Relaxed structures from a DFT study of the reaction O-H* + In(NMe2)3 → O-In(NMe2)2* + HNMe2 (first ligand exchange) on hydroxylated β-Ga2O3(010), with 5.8 terminal OH and 5.8 bridging OH per nm²

They can include metastable forms and reference structures, such as a clean host or a free molecule. Learned potentials proposed many of the starting structures, and made any amorphous part.

A slab (C6Ga48H50InN3O88), relaxed in r2SCAN+rVV10 with the first 64 atoms held:
196
Lattice="11.595 0 0 -2.9132 11.8541 0 0 0 30" pbc="T T F"
H 0.086 2.013 6
H 5.876 2.017 6.003
H 3.481 5.823 6.08
H 9.279 5.826 6.08
H 0.776 6.104 6.14
H 6.575 6.106 6.142
H 3.143 9.469 6.338
H 8.938 9.467 6.337
O 2.661 6.245 6.365
O 8.458 6.245 6.366
O -0.102 5.953 6.536
O 5.697 5.956 6.537
O 2.764 10.25 6.752
O 8.56 10.249 6.75
O -0.211 1.915 6.909
O 5.583 1.913 6.912
H -0.789 7.461 7.335
H 5.008 7.463 7.335
H 4.661 0.448 7.402
H 10.461 0.448 7.402
H -1.98 11.414 7.382
H 3.818 11.414 7.382
H 4.384 3.201 7.571
H 10.173 3.206 7.567
Ga 0.117 4.928 8.009
Ga 5.914 4.929 8.009
Ga 2.827 6.977 7.999
Ga 8.624 6.977 8
O 1.466 0.061 8.066
O 7.263 0.061 8.067
O -1.32 7.886 8.054
O 4.477 7.888 8.054
O 1.3 11.826 8.139
O 7.098 11.827 8.137
O 1.547 3.789 8.156
O 7.344 3.789 8.156
O 4.306 3.982 8.152
O 10.102 3.982 8.155
O 1.374 8.075 8.207
O 7.172 8.075 8.207
Ga 1.709 9.922 8.244
Ga 7.506 9.922 8.243
Ga 1.116 1.959 8.26
Ga 6.912 1.959 8.261
Ga 2.921 4.041 9.534
Ga 8.717 4.042 9.535
Ga 4.236 1.048 9.645
Ga 10.034 1.049 9.644
O 2.686 2.036 9.598
O 8.483 2.036 9.598
O 0.06 5.902 9.586
O 5.857 5.903 9.587
O 2.857 5.961 9.554
O 8.654 5.961 9.555
Ga -0.029 7.827 9.558
Ga 5.768 7.827 9.558
O 0.17 9.835 9.603
O 5.967 9.835 9.604
Ga -1.381 10.825 9.586
Ga 4.416 10.825 9.586
O 2.834 9.941 9.747
O 8.632 9.941 9.747
O 0.026 1.931 9.768
O 5.823 1.93 9.769
O 9.947 3.979 11.047
O -1.295 7.885 11.035
O 4.506 7.876 11.045
O 1.54 3.856 11.139
O 7.337 3.85 11.128
O 4.15 3.995 11.055
Ga -0.041 4.842 11.077
Ga 5.766 4.852 11.089
Ga 2.892 7.01 11.06
Ga 8.696 7.005 11.065
O 1.327 8.022 11.133
O 10.075 0.036 11.18
O 4.266 0.05 11.188
Ga 1.328 1.877 11.221
Ga 7.128 1.871 11.233
O 7.121 8.005 11.15
Ga 1.547 9.999 11.207
Ga 7.344 9.983 11.212
O -1.408 11.82 11.153
O 4.399 11.811 11.157
Ga 8.774 4.022 12.565
Ga 2.983 4.063 12.567
O 0.047 5.91 12.578
O 5.843 5.885 12.621
O 2.811 5.981 12.583
O 8.609 5.951 12.571
Ga -0.129 7.826 12.555
Ga 5.661 7.801 12.573
O 0.081 9.81 12.647
Ga 4.346 1.071 12.73
Ga 10.147 1.069 12.707
O 0.169 1.928 12.746
O 5.96 1.932 12.736
O 2.77 2.078 12.659
O 8.577 2.051 12.653
O 5.895 9.784 12.672
O 2.712 9.942 12.737
O 8.507 9.915 12.733
Ga -1.492 10.815 12.702
Ga 4.329 10.813 12.71
O 4.234 4.038 14.034
O 10.096 4.01 13.995
O -1.438 7.834 14.005
O 4.389 7.885 14.036
Ga 5.868 4.822 14.139
Ga 0.065 4.929 14.119
Ga 8.585 6.918 14.114
Ga 2.792 7.005 14.104
O 1.218 7.962 14.13
O 1.606 3.927 14.206
O 7.466 3.914 14.15
O 7.049 7.939 14.229
Ga 7.267 9.932 14.24
Ga 1.441 9.982 14.212
O -1.448 11.845 14.239
O 7.191 11.85 14.221
O 4.262 0.044 14.251
Ga 1.43 1.913 14.251
Ga 7.11 1.916 14.341
O 4.398 11.827 14.261
Ga 9.028 3.969 15.524
Ga -0.326 7.876 15.496
O 2.793 2.15 15.632
Ga 3.144 4.015 15.552
O 5.83 5.913 15.648
O 2.78 5.97 15.639
Ga 5.494 7.836 15.551
O 0.078 9.697 15.609
Ga 10.049 1.024 15.725
O 0.052 1.961 15.698
O 8.601 2.14 15.669
O 5.846 2.155 15.662
O 8.611 5.858 15.658
O 0.039 5.997 15.66
O 5.873 9.712 15.67
O 2.759 9.853 15.709
O 8.636 9.919 15.681
Ga 4.361 1.158 15.776
Ga 4.388 10.792 15.779
Ga -1.332 10.864 15.793
H -0.148 2.822 16.148
H 8.777 9.091 16.186
H 5.281 5.469 16.338
H 3.308 6.462 16.32
H -0.414 5.455 16.365
H 9.079 6.366 16.363
H 2.207 10.288 16.402
O 10.361 4.054 16.84
O -1.656 7.812 16.856
O 4.142 4.222 17.103
O 4.452 7.548 17.061
H 6.883 10.958 17.085
O 4.505 0.009 17.208
H 1.618 0.83 17.205
O 9.885 0.051 17.273
H 6.477 2.269 17.387
O 4.237 11.596 17.422
O -1.129 11.743 17.352
H 4.083 8.346 17.45
H 0.69 11.702 17.552
H 3.273 11.738 17.572
H 10.176 3.497 17.689
H 6.369 4.461 17.701
H 3.696 4.782 17.747
H -1.381 8.007 17.756
H 8.108 4.124 17.951
N 6.796 2.503 18.35
C 7.099 3.946 18.321
H -0.016 1.213 18.37
In 8.485 1.031 18.721
H 0.53 2.824 18.891
N 10.035 2.508 19.002
H 4.82 2.854 19.028
C -0.188 2.01 19.088
H 5.39 1.191 19.225
C 5.683 2.236 19.287
H 7.042 4.357 19.328
H 3.391 10.925 19.861
H 10.388 4.323 20.037
H 0.051 1.61 20.084
C 9.805 3.394 20.14
H 4.715 9.784 20.142
H 8.757 3.672 20.232
H 6.013 2.449 20.304
C 4.265 10.734 20.487
N 5.18 11.85 20.468
H 10.105 2.933 21.093
H 6.884 10.708 21.096
H 9.906 0.606 21.336
C 6.303 11.614 21.35
H 3.903 10.556 21.512
H 5.961 11.487 22.388

A slab (C6Ga48H50InN3O88), relaxed in r2SCAN+rVV10 with the first 64 atoms held:
196
Lattice="11.595 0 0 -2.9132 11.8541 0 0 0 30" pbc="T T F"
H 0.086 2.013 6
H 5.876 2.017 6.003
H 3.481 5.823 6.08
H 9.279 5.826 6.08
H 0.776 6.104 6.14
H 6.575 6.106 6.142
H 3.143 9.469 6.338
H 8.938 9.467 6.337
O 2.661 6.245 6.365
O 8.458 6.245 6.366
O -0.102 5.953 6.536
O 5.697 5.956 6.537
O 2.764 10.25 6.752
O 8.56 10.249 6.75
O -0.211 1.915 6.909
O 5.583 1.913 6.912
H -0.789 7.461 7.335
H 5.008 7.463 7.335
H 4.661 0.448 7.402
H 10.461 0.448 7.402
H -1.98 11.414 7.382
H 3.818 11.414 7.382
H 4.384 3.201 7.571
H 10.173 3.206 7.567
Ga 0.117 4.928 8.009
Ga 5.914 4.929 8.009
Ga 2.827 6.977 7.999
Ga 8.624 6.977 8
O 1.466 0.061 8.066
O 7.263 0.061 8.067
O -1.32 7.886 8.054
O 4.477 7.888 8.054
O 1.3 11.826 8.139
O 7.098 11.827 8.137
O 1.547 3.789 8.156
O 7.344 3.789 8.156
O 4.306 3.982 8.152
O 10.102 3.982 8.155
O 1.374 8.075 8.207
O 7.172 8.075 8.207
Ga 1.709 9.922 8.244
Ga 7.506 9.922 8.243
Ga 1.116 1.959 8.26
Ga 6.912 1.959 8.261
Ga 2.921 4.041 9.534
Ga 8.717 4.042 9.535
Ga 4.236 1.048 9.645
Ga 10.034 1.049 9.644
O 2.686 2.036 9.598
O 8.483 2.036 9.598
O 0.06 5.902 9.586
O 5.857 5.903 9.587
O 2.857 5.961 9.554
O 8.654 5.961 9.555
Ga -0.029 7.827 9.558
Ga 5.768 7.827 9.558
O 0.17 9.835 9.603
O 5.967 9.835 9.604
Ga -1.381 10.825 9.586
Ga 4.416 10.825 9.586
O 2.834 9.941 9.747
O 8.632 9.941 9.747
O 0.026 1.931 9.768
O 5.823 1.93 9.769
O 9.95 3.975 11.043
O -1.297 7.886 11.033
O 4.505 7.878 11.043
O 7.337 3.846 11.136
O 1.541 3.854 11.142
O 4.149 3.989 11.057
Ga -0.038 4.85 11.093
Ga 5.765 4.849 11.086
Ga 2.889 7.012 11.058
Ga 8.698 7.002 11.068
O 1.326 8.024 11.122
O -1.411 11.825 11.149
O 10.07 0.035 11.176
O 4.265 0.052 11.186
Ga 1.327 1.88 11.22
Ga 7.124 1.875 11.235
O 7.122 8.006 11.153
Ga 1.543 9.998 11.203
Ga 7.345 9.982 11.21
O 4.404 11.818 11.155
Ga 8.796 4.022 12.567
Ga 2.976 4.064 12.572
O 0.042 5.911 12.588
O 5.842 5.886 12.617
O 8.604 5.945 12.572
O 2.825 5.979 12.579
Ga -0.131 7.821 12.558
Ga 5.659 7.804 12.571
O 0.074 9.823 12.632
Ga 4.342 1.062 12.732
Ga 10.148 1.068 12.695
O 0.172 1.915 12.75
O 5.958 1.921 12.749
O 8.576 2.049 12.669
O 2.769 2.075 12.667
O 5.893 9.787 12.674
O 8.501 9.928 12.732
O 2.711 9.957 12.728
Ga -1.496 10.825 12.702
Ga 4.327 10.818 12.703
O 4.242 4.019 14.038
O 10.12 4.008 13.991
O -1.454 7.871 13.994
O 4.396 7.886 14.039
Ga 5.868 4.824 14.128
Ga 8.596 6.922 14.112
Ga 2.784 7.021 14.09
O 1.229 7.983 14.064
O 1.599 3.932 14.218
O 7.462 3.901 14.16
Ga 0.068 5.016 14.204
O 7.05 7.938 14.23
Ga 7.268 9.929 14.237
Ga 1.41 9.958 14.19
O -1.445 11.844 14.249
O 7.182 11.852 14.214
O 4.262 0.031 14.256
Ga 1.429 1.922 14.251
Ga 7.112 1.917 14.343
O 4.396 11.823 14.27
Ga 3.127 4.029 15.541
Ga 9.042 3.989 15.501
Ga -0.344 7.802 15.512
Ga 5.509 7.822 15.547
O 2.792 2.152 15.646
O 5.835 5.901 15.648
O 2.802 5.985 15.622
O 0.067 9.648 15.614
Ga 10.049 1.036 15.693
O 0.057 1.95 15.733
O 5.867 2.107 15.703
O 8.603 2.156 15.716
O 8.598 5.858 15.66
O 0.003 6.017 15.71
O 5.868 9.708 15.678
O 2.741 9.789 15.675
O 8.603 9.939 15.699
Ga 4.353 10.741 15.747
Ga 4.351 1.146 15.77
Ga -1.335 10.824 15.784
H -0.159 2.808 16.178
H 8.77 9.097 16.189
H 5.271 5.453 16.323
H 9.096 6.39 16.334
H 3.313 6.482 16.308
H 2.182 10.165 16.386
H -0.769 4.825 16.76
O -1.772 7.87 16.827
O 10.318 3.989 16.902
H 6.847 10.959 17.04
H 1.681 0.846 17.096
O 4.133 4.237 17.103
O 4.49 7.545 17.081
O 4.475 0.012 17.221
O 9.821 0.055 17.25
H 6.475 2.266 17.304
O -1.161 11.763 17.326
O 4.132 11.461 17.434
H 4.126 8.351 17.457
H 3.158 11.632 17.546
H 0.655 11.684 17.543
H 6.462 4.46 17.682
H 3.723 4.879 17.692
H -1.5 7.96 17.743
H 8.179 4.044 17.935
N 6.791 2.471 18.292
C 7.162 3.901 18.299
H 0.022 1.177 18.441
H 10.169 3.074 18.465
In 8.357 0.911 18.598
H 4.788 2.846 18.84
H 5.345 1.198 19.171
C 5.632 2.248 19.187
N 10.033 2.361 19.202
H 7.107 4.294 19.315
C -0.297 1.62 19.378
H 6.934 10.306 19.489
H 5.286 9.659 19.627
H 0.483 2.288 19.757
H 11.137 0.818 20.1
C 6.038 10.305 20.116
H 5.901 2.538 20.204
H 8.76 3.597 20.35
N 5.582 11.663 20.363
C 9.665 3.007 20.471
H 10.468 3.665 20.82
H 3.553 11.111 20.834
H 6.304 9.819 21.067
H 9.493 2.23 21.218
C 4.43 11.647 21.242
H 7.026 0.811 21.485
H 4.686 11.151 22.19

A slab (C6Ga48H50InN3O88), relaxed in r2SCAN+rVV10 with the first 64 atoms held:
196
Lattice="11.595 0 0 -2.9132 11.8541 0 0 0 30" pbc="T T F"
H 0.086 2.013 6
H 5.876 2.017 6.003
H 3.481 5.823 6.08
H 9.279 5.826 6.08
H 0.776 6.104 6.14
H 6.575 6.106 6.142
H 3.143 9.469 6.338
H 8.938 9.467 6.337
O 2.661 6.245 6.365
O 8.458 6.245 6.366
O -0.102 5.953 6.536
O 5.697 5.956 6.537
O 2.764 10.25 6.752
O 8.56 10.249 6.75
O -0.211 1.915 6.909
O 5.583 1.913 6.912
H -0.789 7.461 7.335
H 5.008 7.463 7.335
H 4.661 0.448 7.402
H 10.461 0.448 7.402
H -1.98 11.414 7.382
H 3.818 11.414 7.382
H 4.384 3.201 7.571
H 10.173 3.206 7.567
Ga 0.117 4.928 8.009
Ga 5.914 4.929 8.009
Ga 2.827 6.977 7.999
Ga 8.624 6.977 8
O 1.466 0.061 8.066
O 7.263 0.061 8.067
O -1.32 7.886 8.054
O 4.477 7.888 8.054
O 1.3 11.826 8.139
O 7.098 11.827 8.137
O 1.547 3.789 8.156
O 7.344 3.789 8.156
O 4.306 3.982 8.152
O 10.102 3.982 8.155
O 1.374 8.075 8.207
O 7.172 8.075 8.207
Ga 1.709 9.922 8.244
Ga 7.506 9.922 8.243
Ga 1.116 1.959 8.26
Ga 6.912 1.959 8.261
Ga 2.921 4.041 9.534
Ga 8.717 4.042 9.535
Ga 4.236 1.048 9.645
Ga 10.034 1.049 9.644
O 2.686 2.036 9.598
O 8.483 2.036 9.598
O 0.06 5.902 9.586
O 5.857 5.903 9.587
O 2.857 5.961 9.554
O 8.654 5.961 9.555
Ga -0.029 7.827 9.558
Ga 5.768 7.827 9.558
O 0.17 9.835 9.603
O 5.967 9.835 9.604
Ga -1.381 10.825 9.586
Ga 4.416 10.825 9.586
O 2.834 9.941 9.747
O 8.632 9.941 9.747
O 0.026 1.931 9.768
O 5.823 1.93 9.769
O 4.155 3.976 11.043
O -1.296 7.883 11.039
O 4.505 7.884 11.038
O 1.542 3.843 11.137
O 7.339 3.85 11.138
O 9.948 3.98 11.051
Ga -0.033 4.839 11.072
Ga 5.762 4.852 11.095
Ga 2.9 7.006 11.067
Ga 8.69 7.006 11.07
O 1.327 8.013 11.146
O 7.127 8.019 11.128
O 4.272 0.039 11.179
O 10.066 0.051 11.187
Ga 1.327 1.872 11.217
Ga 7.127 1.875 11.218
Ga 1.549 9.985 11.211
Ga 7.344 9.994 11.208
O -1.393 11.817 11.156
O 4.392 11.82 11.153
Ga 3.007 4.037 12.567
Ga 8.772 4.053 12.562
O 0.048 5.906 12.576
O 5.844 5.907 12.594
O 2.805 5.951 12.575
O 8.624 5.965 12.591
Ga -0.139 7.82 12.566
Ga 5.674 7.816 12.566
O 5.882 9.811 12.644
Ga 4.356 1.057 12.708
Ga 10.141 1.059 12.734
O 0.17 1.906 12.741
O 5.966 1.916 12.743
O 2.782 2.051 12.665
O 8.568 2.068 12.672
O 0.091 9.796 12.665
O 2.703 9.942 12.738
O 8.51 9.959 12.735
Ga -1.473 10.822 12.712
Ga 4.313 10.817 12.707
O 4.315 4.016 13.995
O 10.076 4.006 14.004
O -1.409 7.857 14.031
O 4.357 7.869 14.003
Ga 0.077 4.883 14.089
Ga 2.803 6.932 14.117
Ga 8.591 6.971 14.131
O 7.054 7.964 14.093
O 4.288 0.007 14.23
O 1.635 3.901 14.16
O 7.407 3.929 14.203
Ga 5.867 5.011 14.214
O 1.259 7.948 14.201
Ga 1.461 9.936 14.242
Ga 7.237 9.931 14.213
O 10.057 0.015 14.255
Ga 1.404 1.913 14.253
Ga 7.194 1.923 14.252
O -1.419 11.835 14.277
O 4.357 11.84 14.254
Ga 3.246 3.989 15.521
Ga 8.969 4.008 15.506
Ga -0.297 7.843 15.543
Ga 5.461 7.788 15.53
O 0.008 1.997 15.622
O 2.78 2.159 15.645
O 0.09 5.945 15.61
O 5.87 9.641 15.617
O 0.057 9.703 15.629
Ga 4.218 1.037 15.733
O 5.837 1.956 15.711
O 8.569 2.157 15.653
O 2.818 5.855 15.654
O 8.655 5.908 15.67
O 5.821 6.006 15.721
O 8.559 9.843 15.706
O 2.787 9.935 15.725
Ga 10.016 1.028 15.802
Ga -1.407 10.783 15.792
Ga 4.455 10.799 15.782
H -0.118 2.814 16.149
H 5.626 2.807 16.174
H 2.965 9.086 16.203
H -0.362 5.462 16.341
H 3.296 6.39 16.34
H 9.176 6.401 16.364
H 8.01 10.219 16.428
O 10.312 4.048 16.844
O 4.02 7.872 16.822
O 4.486 3.924 16.927
H 4.995 4.759 16.852
H 7.268 0.804 17.135
O -1.326 7.524 17.053
H 1.555 11.022 17.125
O 4.14 0.068 17.274
O 4.613 11.745 17.319
O 7.365 11.852 17.272
O -1.529 11.545 17.446
H -1.691 8.306 17.476
H 4.261 7.952 17.749
H -2.46 11.749 17.677
H 6.485 11.688 17.657
H 10.064 3.897 17.76
H 0.61 2.266 18.093
H 4.354 2.671 18.414
H 1.441 9.193 18.653
H 5.962 0.954 18.863
In 2.783 0.363 19.037
C 0.417 2.33 19.166
H 2.519 10.507 19.186
N 4.276 2.142 19.291
H 10.919 2.226 19.306
H 0.677 3.357 19.493
C 1.719 9.839 19.514
C 5.611 1.629 19.641
H 6.328 2.448 19.768
H -0.78 8.966 19.768
N 1.134 1.305 19.872
H 2.825 3.486 20.003
N 0.604 10.577 20.065
C 3.793 3.093 20.304
H 2.144 9.166 20.274
H 4.5 3.92 20.428
C -0.417 9.666 20.545
H 5.545 1.071 20.577
H -1.282 10.214 20.925
C 0.957 1.407 21.298
H 3.677 2.581 21.259
H -0.029 9.045 21.366
H -0.096 1.251 21.581
H 1.243 2.398 21.703
H 1.551 0.655 21.824

A slab (C6Ga48H50InN3O88), relaxed in r2SCAN+rVV10 with the first 64 atoms held:
196
Lattice="11.595 0 0 -2.9132 11.8541 0 0 0 30" pbc="T T F"
H 0.086 2.013 6
H 5.876 2.017 6.003
H 3.481 5.823 6.08
H 9.279 5.826 6.08
H 0.776 6.104 6.14
H 6.575 6.106 6.142
H 3.143 9.469 6.338
H 8.938 9.467 6.337
O 2.661 6.245 6.366
O 8.458 6.245 6.366
O -0.102 5.953 6.536
O 5.697 5.956 6.538
O 8.56 10.249 6.75
O 2.764 10.25 6.752
O -0.211 1.915 6.909
O 5.583 1.913 6.912
H -0.789 7.461 7.334
H 5.008 7.463 7.335
H 4.661 0.448 7.402
H 10.461 0.448 7.402
H -1.98 11.414 7.382
H 3.818 11.414 7.382
H 4.384 3.201 7.571
H 10.173 3.206 7.567
Ga 0.117 4.928 8.009
Ga 5.914 4.929 8.009
Ga 2.827 6.977 7.999
Ga 8.624 6.977 8
O 1.466 0.061 8.066
O 7.262 0.062 8.067
O -1.32 7.886 8.054
O 4.476 7.888 8.054
O 1.3 11.826 8.138
O 7.098 11.827 8.137
O 1.547 3.789 8.156
O 7.344 3.789 8.156
O 4.306 3.982 8.152
O 10.102 3.982 8.155
O 1.374 8.075 8.206
O 7.172 8.075 8.206
Ga 1.709 9.922 8.244
Ga 7.506 9.922 8.244
Ga 1.116 1.959 8.26
Ga 6.912 1.959 8.261
Ga 2.921 4.041 9.534
Ga 8.717 4.042 9.535
Ga 4.236 1.048 9.644
Ga 10.034 1.049 9.644
O 2.686 2.036 9.598
O 8.483 2.036 9.598
O 0.06 5.902 9.586
O 5.857 5.903 9.587
O 2.857 5.961 9.554
O 8.654 5.961 9.554
Ga -0.03 7.827 9.558
Ga 5.768 7.827 9.558
O 0.17 9.834 9.603
O 5.967 9.835 9.604
Ga -1.381 10.825 9.586
Ga 4.416 10.825 9.586
O 2.834 9.941 9.747
O 8.632 9.941 9.747
O 0.026 1.931 9.768
O 5.823 1.93 9.769
O 4.152 3.98 11.045
O 9.949 3.979 11.042
O 4.507 7.882 11.039
O 7.338 3.847 11.126
O 1.541 3.852 11.132
Ga -0.037 4.845 11.073
Ga 5.763 4.84 11.069
Ga 2.893 7.012 11.066
Ga 8.708 7.01 11.066
O -1.282 7.887 11.065
O 7.133 8.015 11.141
O 4.267 0.04 11.185
O 10.079 0.044 11.186
Ga 1.33 1.871 11.218
Ga 7.126 1.864 11.214
O 1.328 8.018 11.151
Ga 1.548 9.983 11.217
Ga 7.351 9.992 11.213
O -1.404 11.813 11.158
O 4.397 11.807 11.157
O 8.569 2.048 12.639
Ga 8.775 4.042 12.552
Ga 2.981 4.05 12.554
O 0.057 5.912 12.57
O 5.86 5.904 12.571
O 2.827 5.968 12.584
O 8.631 5.967 12.581
Ga -0.138 7.824 12.637
Ga 5.681 7.815 12.557
O 5.893 9.797 12.649
Ga 4.341 1.058 12.726
Ga 10.149 1.069 12.725
O 0.169 1.926 12.738
O 5.959 1.909 12.727
O 2.771 2.066 12.657
O 0.089 9.803 12.668
Ga -1.478 10.817 12.716
Ga 4.314 10.803 12.709
O 2.701 9.936 12.755
O 8.511 9.933 12.755
O 4.289 4.007 13.992
O 10.092 3.976 13.969
O 4.408 7.852 14.017
O 7.427 3.878 14.127
Ga 0.059 4.915 14.09
Ga 5.888 4.879 14.082
Ga 2.811 6.985 14.113
Ga 8.655 6.967 14.119
O -1.346 7.826 14.134
O 10.069 0.037 14.248
Ga 7.204 1.891 14.229
O 1.623 3.928 14.17
O 1.259 7.947 14.215
O 7.083 7.952 14.191
Ga 1.42 9.946 14.245
Ga 7.232 9.966 14.225
O 4.252 0.033 14.255
Ga 1.394 1.918 14.254
O -1.446 11.848 14.258
O 4.363 11.826 14.253
Ga 9.028 3.949 15.501
Ga 3.196 4.002 15.495
Ga 5.532 7.846 15.519
O 5.821 1.986 15.619
O 8.565 2.139 15.623
O 2.768 2.175 15.626
O 8.554 5.798 15.588
O 2.853 5.901 15.644
O 5.872 5.934 15.605
O 0.023 9.708 15.61
O 5.84 9.703 15.577
O 0.014 1.977 15.66
O -0.024 5.897 15.652
O 2.732 9.924 15.738
Ga 10.005 1.029 15.813
Ga 4.211 1.054 15.797
Ga -0.204 7.823 15.798
O 8.51 9.981 15.789
Ga -1.389 10.84 15.804
Ga 4.394 10.806 15.797
H -0.058 2.757 16.246
H 5.784 2.756 16.213
H -0.497 5.262 16.288
H 5.412 5.459 16.336
H 3.393 6.379 16.323
H 8.952 6.355 16.297
H 9.042 8.57 16.519
H 2.208 10.348 16.454
H 7.971 10.484 16.47
O 9.613 7.815 16.798
O 10.307 4.04 16.865
O 4.489 4.061 16.879
O 4.522 7.548 17.048
O 4.445 0.091 17.307
O 7.308 11.826 17.27
O 4.562 11.505 17.448
O -1.215 11.592 17.434
H 4.227 8.353 17.484
H 6.676 0.119 17.721
H 0.885 0.175 17.717
H 10.002 4.548 17.703
H 6.426 11.667 17.656
H 0.648 11.831 17.7
H 4.174 3.952 17.78
H 1.027 5.587 17.836
N 0.521 7.651 17.827
H 2.411 6.689 17.996
H 2.134 9.018 18.035
H 0.522 9.748 18.077
H 7.622 5.873 18.159
C 1.366 6.527 18.27
C 1.105 8.884 18.386
H 7.805 4.214 18.746
In -1.425 7.435 18.819
C 8.066 5.264 18.952
N 9.52 5.421 18.982
H 1.343 6.44 19.366
H 1.133 8.849 19.482
H -1.057 10.43 19.643
H 9.845 3.567 19.927
H 7.579 5.537 19.899
C 10.09 4.629 20.068
H -0.416 4.716 20.073
H 8.862 10.521 20.185
N -1.798 8.622 20.432
C -1.75 10.069 20.401
H 9.719 4.919 21.062
H 7.824 8.508 21.244
H 8.815 7.049 21.428
C 8.849 8.14 21.416
H -1.424 10.457 21.378
H 9.143 8.471 22.423

A slab (C4Ga48H43InN2O88), relaxed in r2SCAN+rVV10 with the first 64 atoms held:
186
Lattice="11.595 0 0 -2.9132 11.8541 0 0 0 30" pbc="T T F"
H 0.086 2.013 6
H 5.876 2.017 6.003
H 3.481 5.823 6.08
H 9.279 5.826 6.08
H 0.776 6.104 6.14
H 6.575 6.106 6.142
H 3.143 9.469 6.338
H 8.938 9.467 6.337
O 2.661 6.245 6.365
O 8.458 6.245 6.366
O -0.102 5.953 6.536
O 5.697 5.956 6.537
O 2.764 10.25 6.752
O 8.56 10.249 6.75
O -0.211 1.915 6.909
O 5.583 1.913 6.912
H -0.789 7.461 7.335
H 5.008 7.463 7.335
H 4.661 0.448 7.402
H 10.461 0.448 7.402
H -1.98 11.414 7.382
H 3.818 11.414 7.382
H 4.384 3.201 7.571
H 10.173 3.206 7.567
Ga 0.117 4.928 8.009
Ga 5.914 4.929 8.009
Ga 2.827 6.977 7.999
Ga 8.624 6.977 8
O 1.466 0.061 8.066
O 7.263 0.061 8.067
O -1.32 7.886 8.054
O 4.477 7.888 8.054
O 1.3 11.826 8.139
O 7.098 11.827 8.137
O 1.547 3.789 8.156
O 7.344 3.789 8.156
O 4.306 3.982 8.152
O 10.102 3.982 8.155
O 1.374 8.075 8.207
O 7.172 8.075 8.207
Ga 1.709 9.922 8.244
Ga 7.506 9.922 8.243
Ga 1.116 1.959 8.26
Ga 6.912 1.959 8.261
Ga 2.921 4.041 9.534
Ga 8.717 4.042 9.535
Ga 4.236 1.048 9.645
Ga 10.034 1.049 9.644
O 2.686 2.036 9.598
O 8.483 2.036 9.598
O 0.06 5.902 9.586
O 5.857 5.903 9.587
O 2.857 5.961 9.554
O 8.654 5.961 9.555
Ga -0.029 7.827 9.558
Ga 5.768 7.827 9.558
O 0.17 9.835 9.603
O 5.967 9.835 9.604
Ga -1.381 10.825 9.586
Ga 4.416 10.825 9.586
O 2.834 9.941 9.747
O 8.632 9.941 9.747
O 0.026 1.931 9.768
O 5.823 1.93 9.769
O -1.285 7.874 11.044
O 1.538 3.857 11.132
O 7.336 3.855 11.143
O 4.145 3.986 11.052
O 9.932 3.981 11.082
Ga -0.051 4.835 11.073
Ga 5.762 4.844 11.081
Ga 2.905 6.993 11.076
Ga 8.696 7.007 11.063
O 4.504 7.884 11.051
O 1.334 8.002 11.137
O 7.126 8.01 11.132
O 4.396 11.828 11.146
O 4.277 0.044 11.185
O 10.07 0.048 11.184
Ga 1.327 1.873 11.218
Ga 7.124 1.89 11.218
Ga 1.554 9.988 11.205
Ga 7.346 9.989 11.205
O -1.401 11.816 11.153
O 2.761 2.058 12.645
Ga 2.963 4.048 12.558
Ga 8.776 4.057 12.644
O 0.044 5.876 12.594
O 5.823 5.899 12.589
O 2.837 5.974 12.61
O 8.608 5.97 12.578
Ga -0.096 7.795 12.556
Ga 5.674 7.813 12.572
O 0.107 9.789 12.638
O 5.898 9.797 12.633
Ga 4.347 1.076 12.716
Ga 10.143 1.078 12.714
O 0.155 1.948 12.733
O 5.959 1.94 12.742
O 8.567 2.073 12.665
O 2.728 9.916 12.727
O 8.517 9.936 12.73
Ga -1.464 10.799 12.696
Ga 4.33 10.811 12.685
O 4.244 3.972 14.008
O -1.368 7.852 14.013
Ga -0.003 4.85 14.113
Ga 5.829 4.88 14.122
Ga 8.648 6.957 14.107
O 4.448 7.874 14.109
O 7.104 7.966 14.122
O 4.281 0.018 14.223
O 10.074 0.041 14.227
Ga 7.23 1.92 14.229
O 1.577 3.882 14.188
O 7.391 3.922 14.21
O 9.963 4.081 14.158
Ga 2.875 6.982 14.153
O 1.285 7.942 14.171
Ga 1.459 9.951 14.201
Ga 7.254 9.988 14.205
O -1.433 11.82 14.24
O 4.376 11.828 14.222
Ga 1.393 1.883 14.251
Ga 3.157 3.974 15.503
Ga 5.759 7.804 15.515
Ga -0.261 7.883 15.517
O 2.807 2.119 15.594
O 8.576 2.147 15.634
O 5.659 5.902 15.602
O 0.179 5.966 15.643
O 0.068 9.726 15.572
O 5.852 9.715 15.558
O 0.047 1.93 15.665
O 5.892 1.928 15.7
O 2.767 5.887 15.682
O 8.651 6.026 15.7
O 2.758 9.837 15.719
O 8.548 9.906 15.724
Ga 4.391 10.774 15.743
Ga 4.25 1.012 15.78
Ga 10.011 1.035 15.787
Ga 8.804 4.051 15.832
Ga -1.395 10.814 15.79
H 1.808 5.937 15.921
H -0.122 2.791 16.123
H -0.329 5.43 16.325
H 9.194 6.56 16.344
H 6.456 1.522 16.39
H 2.215 10.214 16.443
H 8.009 10.301 16.447
O 10.529 4.043 16.77
O -1.269 7.587 17.045
O 4.086 4.018 17.138
O 4.431 0.042 17.301
O 10.167 0.001 17.271
O 6.131 7.582 17.34
O 4.37 11.746 17.282
H -1.62 8.39 17.442
O -1.227 11.51 17.442
In 5.798 5.383 17.625
H 0.903 0.156 17.7
H 3.952 3.232 17.677
H 10.47 3.965 17.725
N 7.727 4.283 17.674
H 0.626 11.722 17.656
H 3.505 11.664 17.712
H 6.374 11.721 17.654
H 6.763 2.4 17.932
H 6.126 8.332 17.939
H 8.75 6.104 18.167
H 8.478 2.391 18.32
C 7.562 2.989 18.369
C 8.468 5.158 18.622
H 4.037 7.456 18.903
H 9.377 4.675 18.999
H 2.99 6.053 19.191
H 7.323 3.146 19.425
H 7.852 5.372 19.505
C 3.896 6.58 19.541
N 5.086 5.745 19.55
H 4.001 3.954 20.052
C 4.842 4.591 20.39
H 5.73 3.96 20.468
H 3.683 6.939 20.558
H 4.587 4.917 21.409
